Simulation summary

formula  system  functional  remark  Arrhenius activation energy at 250 °C, relative to the adsorbed state [eV]  log10(k/s⁻¹) from the adsorbed state at 250 °C  log kb (base 10, backward reaction, s⁻¹) at 250 °C  base-10 logarithm of the reactive sticking coefficient, 250 °C
amorphous SiO2 with 4.1 OH/nm²  reaction OH* + ethanedithiol → C2H5S2* + H2O (ethanedithiol = 1,2-ethanedithiol), lateral cell area 1.45 nm², under 10 Pa of gas  transition-state theory on rev-vdW-DF2//r2SCAN+rVV10  this method missed its lab check on sticking probabilities; one patch of a glass that a learned potential made; the slab has a lower form  1.60  -5.1  2.1  -14.2